Computed values

hydrolytic silicon–silicon bond rupture facilitated by ethane-1,2-diamine in a Si(SiH3)F2-SiH3 cluster representing silicon in aqueous medium (3 extra explicit H2O, [etchant] = 1 M, associative pathway) was studied in ωB97M-V/C-PCM//B3LYP-D4 (remark: this method missed its lab check; in ωB97M-V/SMD it lies below a neighboring minimum, so is no barrier from that side), where its Gibbs free energy of the second transition state (H transfer) relative to the separated reactants at 25 °C equals -6.1 kJ mol⁻¹. H3O⁺-mediated Ga–As bond hydrolysis in Ga(OH)2(H2O)–AsH2 (GaAs cluster model) in aqueous solution (microsolvated by 4 additional H2O, c(etchant) = 1 mol/L, bond hydrolysis) was studied in PBE0-D3(BJ)/SMD//B3LYP-D4 (remark: this method missed its lab check; no saddle was found, so a constrained structure stands in for it; in ωB97M-V/SMD it lies below a neighboring minimum, so is no barrier from that side; includes the metal's uptake of water; the metal may hold too few waters), where its ΔG‡(TS2) with respect to the separated reactants for Ga–As bond scission at 25 °C equals 5.5 kJ mol⁻¹. the aqueous cleavage of the Si-O bond of Si(OH)2-O in the ring Si(OH)2O(SiH2O)4 (a cluster model of SiO2) by water (helped by H3PO4) (3 extra explicit H2O, [etchant] = 1 M, associative pathway) was studied in PBE0-D3(BJ)/SMD//B3LYP-D4 (remark: this method missed its lab check; in ωB97M-V/SMD it lies below a neighboring minimum, so is no barrier from that side), where its Gibbs free energy of the second transition state (H transfer) relative to the separated reactants at 25 °C equals 82.4 kJ mol⁻¹. the aqueous cleavage of the Si-Si bond of SiH(SiH3)2-SiH3 (a cluster model of silicon) by water (3 further explicit waters, in pure water, direct path with no adduct) was studied in r²SCAN-D4/SMD//B3LYP-D4 (remark: this method missed its lab check; in ωB97M-V/SMD it lies below a neighboring minimum, so is no barrier from that side), where its TS2 free energy vs. free reactants (2 H transfers, 25 °C) equals 115.9 kJ mol⁻¹. Within ωB97M-V/SMD//B3LYP-D4, the cleavage of the Hf–O bond by H2O2 (O–O bond retained) in water for the Hf(OH)2F-OHf(OH)3 cluster model of HfO2 (extra explicit waters: 3, etchant: 1 M, path: new group binds to the metal first) (remark: this method missed its lab check; in ωB97M-V/SMD it lies below a neighboring minimum, so is no barrier from that side; includes the metal's uptake of water; the metal may hold too few waters; forms with a further bridge, which can be much lower, were left out) is found to have a Gibbs free energy of the second transition state (H transfer) relative to the separated reactants at 25 °C of -82.9 kJ mol⁻¹ and a Gibbs energy of the fourth transition state relative to the separated reactants (Hf-O forms and H transfer, 25 °C) of -65.8 kJ/mol. the aqueous cleavage of the Si-Si bond of SiH(GeH3)2-SiH3 (a cluster model of SiGe) by F⁻ (3 further explicit waters, etchant at 1 mol/L, associative path) was studied in LC-ωPBE-D3(BJ)/SMD//B3LYP-D4 (remark: this method missed its lab check; no saddle was found, so a constrained structure stands in for it), where its Gibbs energy change from the separated reactants to transition state 2 (Si–Si bond scission) at 25 °C equals 124.3 kJ mol⁻¹. the aqueous cleavage of the Si-Cl bond of SiH(SiH3)2-Cl (a cluster model of silicon after a halogen's etch) by F⁻ (3 further explicit waters, etchant at 1 mol/L, associative path) was studied in DLPNO-CCSD(T)/CBS//B3LYP-D4 plus ωB97M-V/SMD solvation (remark: this method missed its lab check; no saddle was found, so a constrained structure stands in for it), where its ΔG‡(TS2) with respect to the separated reactants for Si–Cl bond scission at 25 °C equals 1.9 kJ mol⁻¹. Within DLPNO-CCSD(T)/CBS//B3LYP-D4 plus ωB97M-V/SMD solvation, water-induced Si–O bond scission in aqueous Si(OH)2F-OSi(OH)3 (a molecular model of SiO2) (pure water, 3 explicit water molecules added, via the associative pathway) (remark: this method missed its lab check; in ωB97M-V/SMD it lies below a neighboring minimum, so is no barrier from that side) is found to have a Gibbs free energy of the second transition state (H transfer) relative to the separated reactants at 25 °C of 51.7 kJ mol⁻¹ and a G_rel of the 3rd TS (H transfer, T = 25 °C, zero at separated reactants) of 60.2 kJ mol⁻¹. Within r²SCAN-D4/SMD//B3LYP-D4, the aqueous cleavage of the P-O bond of [PH(O)2-OPH(O)2]²⁻ by water (pure water, 3 explicit water molecules added, via the associative pathway) (remark: this method missed its lab check; in ωB97M-V/SMD it lies below a neighboring minimum, so is no barrier from that side; continuum solvation is poor at so high a charge) is found to have a ΔG‡(TS2) with respect to the separated reactants for P–O bond scission at 25 °C of 90.8 kJ mol⁻¹. Within r²SCAN-D4/SMD//B3LYP-D4, the Si-N cleavage reaction in the SiN_x wet etch by aqueous HF (model cluster Si(NH2)3-NHSi(NH2)3) (3 extra explicit H2O, [etchant] = 1 M, associative pathway) (remark: this method missed its lab check; in ωB97M-V/SMD it lies below a neighboring minimum, so is no barrier from that side) is found to have a Gibbs free energy of the second transition state (H transfer) relative to the separated reactants at 25 °C of -25.9 kJ mol⁻¹. Within ωB97M-V/SMD//B3LYP-D4, the aqueous cleavage of the Si-H bond of Si(SiH3)3-H (a cluster model of silicon) by water (helped by HF) (3 further explicit waters, etchant at 1 mol/L, associative path) (remark: this method missed its lab check; in ωB97M-V/SMD it lies below a neighboring minimum, so is no barrier from that side) is found to have a Gibbs free energy ΔG at 25 °C of the second transition state, in which the Si–H bond breaks and hydrogen is transferred, referenced to infinitely separated reactants of 127.2 kJ mol⁻¹. Within PBE0-D3(BJ)/SMD//B3LYP-D4, the Si–O bond-breaking reaction in acid hydrolysis of SiGe oxide with H3O⁺(aq), modeled by the Si(OH)3-OGe(OH)3 cluster (3 extra explicit H2O, [etchant] = 1 M, associative pathway) (remark: this method missed its lab check; in ωB97M-V/SMD it lies below a neighboring minimum, so is no barrier from that side; probably too high, as the hydronium must stay beside the bond) is found to have a Gibbs free energy of the second transition state (H transfer) relative to the separated reactants at 25 °C of 72.7 kJ mol⁻¹ and a free energy at 25 °C of the third activated complex (cleavage of the Si-O bond) with the separated reactants taken as zero of 83.2 kJ mol⁻¹. Within ωB97M-V/SMD//B3LYP-D4, H2PO4⁻-promoted Si–O bond hydrolysis of the SiO2 cluster model Si(OSiH3)F2-OSiH3 in water (3 extra explicit H2O, [etchant] = 1 M, associative pathway) (remark: this method missed its lab check; in ωB97M-V/SMD it lies below a neighboring minimum, so is no barrier from that side) is found to have a Gibbs free energy of the second transition state (H transfer) relative to the separated reactants at 25 °C of 19.5 kJ mol⁻¹ and a G_rel of the 3rd TS (H transfer, T = 25 °C, zero at separated reactants) of 31.1 kJ mol⁻¹. the aqueous cleavage of the Si-Si bond of Si(AsH2)(SiH3)(OH)-SiH3 (a cluster model of silicon with arsenic) by water (3 additional explicit water molecules, pure water, direct pathway without an adduct) was studied in ωB97M-V/SMD//B3LYP-D4 (remark: this method missed its lab check; in ωB97M-V/SMD it lies below a neighboring minimum, so is no barrier from that side), where its TS2 free energy vs. free reactants (3 H transfers, 25 °C) equals 91.1 kJ mol⁻¹. Within ωB97M-V/C-PCM//B3LYP-D4, Ge–Si bond cleavage in Ge(SiH3)(OH)2-SiH3 (a cluster model of SiGe) by HF together with H3O⁺ in aqueous solution (with 3 extra water molecules treated explicitly, 1 mol L⁻¹ preassembled etchant, via an associative pathway) (remark: this method missed its lab check; in ωB97M-V/SMD it lies below a neighboring minimum, so is no barrier from that side) is found to have a Gibbs free energy of TS2 (Ge–Si bond cleavage with H transfer) relative to the separated reactants at 25 °C of 173.7 kJ mol⁻¹ and a free energy of the third transition state (2 hydrogen transfers) relative to the isolated reactants at 25 °C of 171.5 kJ mol⁻¹. the aqueous cleavage of the Si-O bond of Si(OH)2-O in the ring Si(OH)2O(Si(OH)2O) (a cluster model of strained SiO2) by HF (3 extra explicit H2O, [etchant] = 1 M, associative pathway) was studied in DLPNO-CCSD(T)/CBS//B3LYP-D4 plus ωB97M-V/SMD solvation (remark: this method missed its lab check; in ωB97M-V/SMD it lies below a neighboring minimum, so is no barrier from that side), where its Gibbs free energy of TS2 (Si–O bond cleavage with H transfer) relative to the separated reactants at 25 °C equals -24.3 kJ mol⁻¹. the aqueous cleavage of the Ge-H bond of Ge(GeH3)2F-H (a cluster model of germanium) by OH⁻ (3 further explicit waters, etchant at 1 mol/L, associative path) was studied in LC-ωPBE-D3(BJ)/SMD//B3LYP-D4 (remark: this method missed its lab check; no saddle was found, so a constrained structure stands in for it), where its ΔG‡(TS2) with respect to the separated reactants for Ge–H bond scission at 25 °C equals 103.3 kJ mol⁻¹. Within LC-ωPBE-D3(BJ)/SMD//B3LYP-D4, the aqueous cleavage of the Si-N bond of Si(NHSiH3)2F-NHSiH3 (a cluster model of silicon nitride) by HO2⁻ (keeping its O-O bond) (3 extra explicit H2O, [etchant] = 1 M, associative pathway) (remark: this method missed its lab check; in ωB97M-V/SMD it lies below a neighboring minimum, so is no barrier from that side) is found to have a Gibbs free energy of the second transition state (H transfer) relative to the separated reactants at 25 °C of 19.7 kJ mol⁻¹. Within PBE0-D3(BJ)/SMD//B3LYP-D4, the aqueous cleavage of the Si-N bond of Si(NH2)3-NHSiF3 (a cluster model of silicon nitride) by HF with H3O⁺ (3 further explicit waters, etchant at 1 mol/L, its parts already together, associative path) (remark: this method missed its lab check; in ωB97M-V/SMD it lies below a neighboring minimum, so is no barrier from that side) is found to have a TS2 free energy vs. free reactants (2 H transfers, 25 °C) of -41.7 kJ mol⁻¹. the aqueous cleavage of the Hf-N bond of Hf(OH)3-NHHf(OH)3 (a cluster model of the oxidised surface of a nitride of Hf) by HF with H3O⁺ (3 further explicit waters, etchant at 1 mol/L, its parts already together, a path on which the metal first binds the new group) was studied in ωB97M-V/C-PCM//B3LYP-D4 (remark: this method missed its lab check; no saddle was found, so a constrained structure stands in for it; includes the metal's uptake of water; the metal may hold too few waters; forms with a further bridge, which can be much lower, were left out), where its ΔG‡(TS2) with respect to the separated reactants for Hf–N bond scission at 25 °C equals -197.9 kJ mol⁻¹. H3O⁺-mediated Si–O bond hydrolysis in Si(OSiH3)2(OH)–OSiH3 (SiO2 cluster model) in aqueous solution (3 extra explicit H2O, [etchant] = 1 M, associative pathway) was studied in PBE0-D3(BJ)/SMD//B3LYP-D4 (remark: this method missed its lab check; in ωB97M-V/SMD it lies below a neighboring minimum, so is no barrier from that side; probably too high, as the hydronium must stay beside the bond), where its Gibbs free energy of the second transition state (H transfer) relative to the separated reactants at 25 °C equals 84.4 kJ mol⁻¹. aqueous-phase Si–N bond cleavage by H2O, aided by ethylenediamine, in the SiN_x model cluster Si(OH)3-NH2 (3 extra explicit H2O, [etchant] = 1 M, associative pathway) was studied in ωB97M-V/C-PCM//B3LYP-D4 (remark: this method missed its lab check; in ωB97M-V/SMD it lies below a neighboring minimum, so is no barrier from that side), where its Gibbs free energy of the second transition state (H transfer) relative to the separated reactants at 25 °C equals 10.5 kJ mol⁻¹. the aqueous-phase reaction of H3PO4 with SiH(OSiH3)2–OSiH3 (hydrogen silsesquioxane cluster model) that breaks the Si–O bond (3 extra explicit H2O, [etchant] = 1 M, associative pathway) was studied in ωB97M-V/C-PCM//B3LYP-D4 (remark: this method missed its lab check; in ωB97M-V/SMD it lies below a neighboring minimum, so is no barrier from that side), where its Gibbs free energy of TS2 (Si–O bond cleavage with H transfer) relative to the separated reactants at 25 °C equals 68.9 kJ mol⁻¹. Within ωB97M-V/SMD//B3LYP-D4, HF2⁻-induced Si–Si cleavage of SiH2(SiH3)-SiH3 in water (cluster model for Si) (3 extra explicit H2O, [etchant] = 1 M, associative pathway) (remark: this method missed its lab check; no saddle was found, so a constrained structure stands in for it) is found to have a Gibbs energy change from the separated reactants to transition state 2 (Si–Si bond scission) at 25 °C of 104.5 kJ mol⁻¹. the HOCl-induced oxidation in water of the Ge–Si linkage in a Ge(SiH3)(OH)2–SiH3 cluster representing SiGe (stepwise oxidation mechanism, 3 additional explicit waters, etchant concentration 1 mol/L) was studied in LC-ωPBE-D3(BJ)/SMD//B3LYP-D4 (remark: this method missed its lab check; in ωB97M-V/SMD it lies below a neighboring minimum, so is no barrier from that side), where its Gibbs free energy of the second transition state (H transfer) relative to the separated reactants at 25 °C equals 51.6 kJ mol⁻¹. the aqueous cleavage of the Si-O bond of Si(OH)2-O in the ring Si(OH)2O(SiH2O)3 (a cluster model of SiO2) by water (pure water, 3 explicit water molecules added, via the associative pathway) was studied in ωB97M-V/SMD//B3LYP-D4 (remark: this method missed its lab check; in ωB97M-V/SMD it lies below a neighboring minimum, so is no barrier from that side), where its TS2 free energy vs. free reactants (2 H transfers, 25 °C) equals 83.4 kJ mol⁻¹ and its TS3 free energy vs. free reactants (H transfer with Si-O bond rupture, 25 °C) equals 86.1 kJ mol⁻¹. the aqueous cleavage of the Si-N bond of SiF3-N(SiH3)2 (a cluster model of silicon nitride) by water (helped by NH4⁺) (3 extra explicit H2O, [etchant] = 1 M, associative pathway) was studied in r²SCAN-D4/SMD//B3LYP-D4 (remark: this method missed its lab check; in ωB97M-V/SMD it lies below a neighboring minimum, so is no barrier from that side), where its Gibbs free energy of the second transition state (H transfer) relative to the separated reactants at 25 °C equals 4.9 kJ mol⁻¹. the aqueous cleavage of the Si-N bond of Si(NH2)3-NH2 (a cluster model of silicon nitride) by HO2⁻ (keeping its O-O bond) (3 extra explicit H2O, [etchant] = 1 M, associative pathway) was studied in ωB97M-V/SMD//B3LYP-D4 (remark: this method missed its lab check; in ωB97M-V/SMD it lies below a neighboring minimum, so is no barrier from that side), where its Gibbs free energy of the second transition state (H transfer) relative to the separated reactants at 25 °C equals 35.4 kJ mol⁻¹. Within DLPNO-CCSD(T)/CBS//B3LYP-D4 plus ωB97M-V/SMD solvation, hydrolytic Si–N scission by the acid H3O⁺(aq) in a Si(NH2)2F-NH2 cluster representing silicon nitride (3 extra explicit H2O, [etchant] = 1 M, associative pathway) (remark: this method missed its lab check; in ωB97M-V/SMD it lies below a neighboring minimum, so is no barrier from that side) is found to have a Gibbs free energy of the second transition state (H transfer) relative to the separated reactants at 25 °C of -13.7 kJ mol⁻¹ and a free energy of the third transition state (2 hydrogen transfers) relative to the isolated reactants at 25 °C of -16.2 kJ mol⁻¹. hydrolytic cleavage of the silicon–oxygen bond of the SiO2 model compound Si(OSiH3)(OH)2-OSiH3 facilitated by aqueous H3PO4 (3 extra explicit H2O, [etchant] = 1 M, associative pathway) was studied in r²SCAN-D4/SMD//B3LYP-D4 (remark: this method missed its lab check; in ωB97M-V/SMD it lies below a neighboring minimum, so is no barrier from that side), where its TS2 free energy vs. free reactants (2 H transfers, 25 °C) equals 66.8 kJ mol⁻¹ and its TS3 free energy vs. free reactants (H transfer with Si-O bond rupture, 25 °C) equals 72.6 kJ mol⁻¹. B–O bond scission by HF(aq) in the B(OH)2-OSi(OH)3 cluster model of borosilicate glass (3 extra explicit H2O, [etchant] = 1 M, associative pathway) was studied in PBE0-D3(BJ)/SMD//B3LYP-D4 (remark: this method missed its lab check; in ωB97M-V/SMD it lies below a neighboring minimum, so is no barrier from that side), where its Gibbs free energy of the second transition state (H transfer) relative to the separated reactants at 25 °C equals 26.4 kJ mol⁻¹. Within ωB97M-V/SMD//B3LYP-D4, the reaction of the F⁻ anion with SiH(OH)2–GeH3 (model compound for SiGe) that cleaves the Si–Ge linkage in water (3 extra explicit H2O, [etchant] = 1 M, associative pathway) (remark: this method missed its lab check; in ωB97M-V/SMD it lies below a neighboring minimum, so is no barrier from that side) is found to have a ΔG‡(TS2) with respect to the separated reactants for Si–Ge bond scission at 25 °C of 25.0 kJ mol⁻¹.